DFT results

Within PET-OMat-S (machine-learned potential), WHfO₅ (Pm, monoclinic) (biaxially strained by +1% in the (100) plane) is found to have an atomic volume of 14 Å³/atom.
Within DFT-PBE, Al₁₀Ga₂Mn₃ (Cm, monoclinic) is found to have a magnetization M of 0.0 μB/atom.
Sn2PbSeTe2 (P3m1) was studied in PET-OMat-S (machine-learned potential), where its ΔHf equals -0.4 eV atom⁻¹.
Pd2Ni2SiGe3 (Pm) was studied in DFT-PBEsol, where its shortest Pd nearest-neighbour distance equals 2.446 Å and its first-shell Pd bond distance (max.) equals 2.949 Å.
A 2D slab of SnSb₂Te₄ was studied in HSE06@PBE, where its electron affinity equals 4.0 eV.
Within rev-vdW-DF2, BaCaTi2O6 (P4/mmm) (+4.5% shear strain between [110] and [001]) is found to have an electron effective mass m* of 0.54 mₑ.
FeSbO4 (F222) was studied in DFT-r2SCAN, where its first-shell Sb bond distance (max.) equals 1.975 Å.
Within DFT-PBE, Si₅CGe₄ (I-4m2, tetragonal) (biaxially strained by +1% in the (001) plane) is found to have a unit-cell parameter a of 3.814 Å, a cell parameter along the c axis of 26.71 Å, a calculated density of 3.786 g cm⁻³, an average nearest-neighbor distance of 2.308 Å, a shortest Ge nearest-neighbour distance of 2.379 Å and a first-shell Ge bond distance (max.) of 2.387 Å.
Within MS2, WNb₂TaO₈ (Cmm2, orthorhombic) is found to have a mean density of states in a window of roughly ±0.4 eV centred on EF of 0.387 states/eV per atom.
Li6SbAsO8 (P2) was studied in TPSS, where its computed direct band gap equals 3.465 eV.
AlSc₂InO₆ (R3, rhombohedral) was studied in DFT-PBE, where its computed direct band gap equals 3.856 eV.
Within DFT-PBEsol, Zn₂Cd₅S₇ (R3m, rhombohedral) is found to have an electron effective mass m* of 0.13 mₑ.
Within DFT-PBEsol, Sr₂SbTaO₆ (P4/mmm, tetragonal) (at 8 gigapascals) (remark: doubtful: the k-mesh, or the interpolation on it, may be too coarse) is found to have a mean density of states in a window of roughly ±0.2 eV centred on EF of 0.188 states/eV per atom.
In experiments on unstrained WS2 (3R, R3m), the electronic permittivity is 19 (in the basal plane, 298 K, derived from reflectance at 0.83 um). WS2 (P63/mmc) (+3% biaxial strain in the (0001) plane, other dimensions held) was studied in PBE+D3(BJ), where its softest optical mode frequency at q = 0 (negative if unstable) equals 25.31 cm^-1 and its mean electronic dielectric constant ε∞ equals 11.86.
Within DFT-PBEsol, beta1-trinickel silicide is found to have an atomic volume of 10 Å³/atom.
Within DFT-PBE, PdCo₄Fe₅ (P4/mmm, tetragonal) (biaxially strained by +2% in the (001) plane) is found to have a unit-cell parameter a of 2.853 Å, a cell parameter along the c axis of 14.88 Å, a calculated density of 8.518 g cm⁻³, an average nearest-neighbor distance of 2.486 Å, a shortest Pd nearest-neighbour distance of 2.684 Å and a first-shell Pd bond distance (max.) of 2.853 Å.